adsorbate-free GaAs(110), reaction PH3(g) → PH2* + H* (dissociative adsorption; PH2 goes to the Al atom and H to the As atom) at two bonded surface atoms (bare Al and bare As), periodic surface cell, 1.35 nm² / ωB97M-V//r²SCAN+rVV10 (remark: r2SCAN+rVV10 missed its lab check on barriers) / activation barrier (from the adsorbed state) 1.67 eV / transition-state energy (relative to the separated reactants) 0.71 eV / reverse barrier 1.44 eV
the reaction cyclo[CH2CH2CHCHCH2CHCHCH]* → cyclo[CCHCH2CH2CHCHCH2CH]* + H* on Pt(111) / optB88-vdW//rev-vdW-DF2 (remark: the same calculation in rev-vdW-DF2 missed its lab check) / activation barrier from the adsorbed reactant 0.77 eV
wurtzite Zn0.67Mg0.33O with Ga on 4.17% of the cation sites and compensating vacancies on 2.08% of the cation sites, stress-free, one quasi-random Zn29Mg16Ga2O48 cell / r²SCAN (remark: not checked against measurements) / longitudinal sound speed along c at open circuit 6.66 km/s
near-interfacial interstitial C in a stack of nitrided SiO<sub>2</sub> on the polar faces of 4H-SiC, 0.6 Å into the amorphous SiO2 from interface 2, the C face, (000-1), of 4H-SiC against nitrided SiO2, bonded to 1 C + 3 Si at charge +2, bonded to 1 C + 2 Si at charge -4 / TASK (remark: one site in one model; includes a wider rearrangement of the stack; its depth differs with its charge; the same calculation in HSE06 missed its lab check) / effective correlation energy U (charge +1) -0.45 eV
amorphous ZrSiO4, one Ar atom, at one cell's lowest site, centred 2.78 Å from the nearest atom of the undisturbed glass, closest contact Ar to O 2.94 Å, at rest / r²SCAN+rVV10 (remark: a learned potential made the glass) / harmonic wavenumber of the guest with the glass held still (highest mode) 130 cm-1 / harmonic wavenumber of the guest with the glass held still (2nd highest mode) 100 cm-1 / harmonic wavenumber of the guest with the glass held still (3rd highest mode) 70 cm-1
SiH<sub>2</sub>I<sub>2</sub>* dissociation into SiHI<sub>2</sub>* and H* on the Si-terminated (112) surface of tetragonal WSi<sub>2</sub> with 14.5 preadsorbed F atoms per nm², cell cross-section 1.24 nm^2 / r²SCAN+rVV10//rev-vdW-DF2 (remark: the same calculation in rev-vdW-DF2 missed its lab check on clean surfaces' barriers; the layer has a lower arrangement that the search missed; the surface itself rearranges; counts from the reactant's rearranged layer; may include a further rebuilding of the surface; only an estimate, as no saddle converged) / energy of the transition state relative to the gas-phase reactant 1.16 eV / energy of the transition state less that on the clean surface, both relative to the gas 1.57 eV
Pd monomer at an A step (square microfacet) on Ag(111) / transition-state theory on RPBE with r²SCAN+rVV10's prefactor (remark: the same calculation in r2SCAN+rVV10 missed its lab check on barriers) / rate per path of descending the step by a hop (25 °C) 120 s⁻¹ / rate per path of descending the step by a hop (100 °C) 13000 s⁻¹ / rate per path of descending the step by a hop (250 °C) 2.7e+06 s⁻¹ / rate per path of descending the step by a hop (400 °C) 5.2e+07 s⁻¹
InGaZnO<sub>4</sub> in #10, Ga vacancy next to substitutional Sn on the Ga site (VGa–SnGa), cation-ordered cell, M = 1 μB at charge -1, M = 0 μB at charge -2 / HISS + one-dimensional multiphonon theory with HSE06 coupling (remark: one charge is never the lowest (negative U); such values missed their lab check badly, and real capture can be far faster) / direct multiphonon capture cross-section at 300 K (electron capture at charge -1) 3.1e-19 cm²
hafnon (HfSiO<sub>4</sub>), substitutional Fe on the Hf site (FeHf), total magnetic moment 7 μB for q = +1 and 6 μB for q = 0, metastable configuration at q = 0 / HSE06 (remark: such values missed their lab check) / effective phonon energy (charge +1, along the +1/0 configuration coordinate) 26 meV / relaxation energy (charge 0, from the geometry of charge +1) 1.37 eV / Huang Rhys factor (charge 0, from the geometry of charge +1) 43 / effective phonon energy (charge 0, along the +1/0 configuration coordinate) 27 meV / emission width at 0 K (electron capture at charge +1) 0.54 eV
bare r-TiO<sub>2</sub>(110) (rutile phase), C atom (in CH3; bonded to 3 H, and to Ti of the surface) of the adsorbed product of the step AlMe3 → AlMe2* + Me*, adsorbed at an areal density of 0.87/nm² / HSE06 ΔSCF on r²SCAN+rVV10 geometries (remark: not checked against measurements; the product may have lower forms) / core-level C 1s binding-energy shift (relative to C bonded to 3 H and Al in gaseous AlMe3) -0.98 eV
reaction IrCp(CO)2* → IrCp(CO)* + CO* on Ir(111) precovered with 5.6 NH per nm², cell cross-section 1.61 nm^2 / r²SCAN+rVV10//rev-vdW-DF2 (remark: the same calculation in rev-vdW-DF2 missed its lab check on clean surfaces' barriers; the layer has a lower arrangement that the search missed; counts from the reactant's rearranged layer; the top may be too high, as its layer is in a higher form than the reactant's; the search may have missed a lower arrangement of the layer) / energy of the transition state relative to the gas-phase reactant -2.31 eV
In-Ga-O in the amorphous phase (In:Ga at. ratio 1:5), O atom (bonded to 3 Ga; 3.34 Å from the defect) at an O vacancy with one H 2.9 Å away (charge -1; as H on metal; the missing O was bonded to 4 Ga; the metals nearest to the vacant site are Ga at 1.4 Å, Ga at 1.5 Å, Ga at 2.4 Å, Ga at 3.5 Å and Ga at 3.8 Å) / r²SCAN (remark: such values missed their lab check; a learned potential made the glass; metals trap two of the electrons, and in HSE06 such forms are almost never as stable as charge +1) / quadrupole coupling C_Q of ¹⁷O 6.73 MHz / field-gradient asymmetry η 0.20
2H-MoS<sub>2</sub> (P63/mmc) substitutionally doped with tellurium to 7.7×10²⁰ cm⁻³ (2.08% of the sulfur sites), bulk layered compound, periodic impurities in the neutral charge state, lattice vectors from r2SCAN+rVV10 before doping, SOC off / TASK on r²SCAN+rVV10 geometries (remark: not checked against measurements) / energy of the conduction valley at K relative to the valley between Γ and K (undoped host) -0.072 eV / change on doping in the energy of the conduction valley at K relative to the valley between Γ and K 0.055 eV
a-SiOₓ, x = 1.75, with a single In interstitial, averaged over cells with only the lowest-energy site of each counted / HSE06 on r²SCAN geometries (remark: not checked against measurements; the glass is a bond-switching model) / transition level above valence band (+1/0) 3.90 eV
the reaction CO* → C* + O* on Si-terminated TaSi2(10-12) precovered with 5.9 O per nm², 1.53 nm² cell / rev-vdW-DF2 (remark: this method missed its lab check on clean surfaces' barriers; the barrier may be too high, as the path starts above the reactants' lowest state; the surface itself rearranges; any barrier to entering the layer is left out) / energy of the transition state relative to the gas-phase reactant -0.12 eV
interstitial H in amorphous In-Mg oxide (In:Mg = 5:1), 145-atom sample no. 5 / DD-PBE0 + transition-state theory with r²SCAN prefactors (remark: a learned potential made the glass; the activation energy is too high, to judge by measurements on In-Ga-Zn oxides) / activation energy of the defect's diffusivity (charge +1, 100 to 400 °C) 0.90 eV / log10 of the diffusivity's Arrhenius prefactor in cm²/s (charge +1, 100 to 400 °C) -2.6
an N dangling bond (backed by two Si) with added H near the interface of Si3N4 on the polar faces of GaN, 4.6 Å into the amorphous Si3N4 from interface 2, the N face, (000-1), of GaN against Si3N4 / HSE06 (remark: one site in one model; a lower structure may be missing; not checked against measurements) / binding energy (positive if bound) relative to interstitial H 1.8 Å into the amorphous Si3N4 (Fermi level at mid-gap of GaN) 0.27 eV / binding energy (positive if bound) relative to interstitial H 1.8 Å into the amorphous Si3N4 (Fermi level at the CBM of GaN) 0.27 eV
amorphous Ga2O3, O atom (neighbours Ga at 1.85 Å (which has 5 O), Ga at 1.90 Å (5 O), Ga at 1.94 Å (4 O); 2.62 Å from the defect) at interstitial H (charge -1; as H on metal; nearest metals Ga at 1.7 Å, Ga at 1.8 Å, Ga at 2.6 Å, Ga at 2.9 Å and Ga at 3.2 Å) / r²SCAN (remark: not checked against measurements; a learned potential made the glass; usually not the lowest form at this charge; without the cell's charged background, about 0.2 eV higher per unit of positive charge; with the core hole its sign may differ) / initial-state O 1s binding-energy shift (relative to its element's mean in the defect-free film) -0.57 eV / initial-state O 1s binding-energy shift (relative to the same atom without the defect) -1.37 eV
rhombohedral MoS<sub>2</sub>, substitutional Sr on the Mo site (SrMo) / DD-RSH-CAM (remark: a further charge may be stable) / highest stable charge 0.00 e
Hf(MeCp)(CH3) adsorbed on Si-terminated HfSi(210) (axes b < c < a) / RPBE//rev-vdW-DF2 (remark: the same calculation in rev-vdW-DF2 missed its lab check) / formation energy (against Hf(s), CH4(g) and H2(g)) 6.38 eV
TiSi<sub>2</sub>O<sub>6</sub> glass, one HCl molecule, energetically preferred site in one glass model, centered 2.96 Å from the nearest atom of the unperturbed network, closest approach H–O at 1.66 Å / r²SCAN+rVV10 (remark: not checked against measurements; a learned potential made the glass; for the intact gas, which may also react with the glass) / solution energy (from the free gas, negative if bound) -0.58 eV / zero-point correction to the solution energy 0.05 eV
surface reaction H<sub>2</sub>O(ads) + I(ads) → HI(ads) + OH(ads) on Mo(321) bearing 6.3 preadsorbed I per nm², cell cross-section 1.11 nm^2 / harmonic transition-state theory on r²SCAN+rVV10//rev-vdW-DF2 (remark: the same calculation in rev-vdW-DF2 missed its lab check on clean surfaces' barriers; an adsorbed state may be short-lived) / log10 of the backward rate constant in s⁻¹ (300 °C, per site at unit coverages) 4.6
IrAl in #221, Mo diffusion via vacancies, Ir-site substitutional–vacancy pair, vacancy also on the Ir site / optB86b-vdW on r²SCAN geometries (remark: the same calculation in r2SCAN missed its lab check; may not be converged with the cell's size; a structure wasn't relaxed in its final electronic state; an upper bound) / activation energy of diffusion at a fixed vacancy concentration 4.89 eV
Mo<sub>3</sub>Si in #223, vanadium diffusion via vacancies, Mo-site substitutional–vacancy pair, vacancy also on the Mo site / RPBE on r²SCAN geometries (remark: the same calculation in r2SCAN missed its lab check) / activation energy of diffusion at a fixed vacancy concentration 2.80 eV